Mg5IrAu2 (space group Pbam); r2SCAN; reflectance at 450 nm: 66 %; reflectance at 550 nm: 69 %; reflectance at 633 nm: 68 %; reflectance at 650 nm: 69 %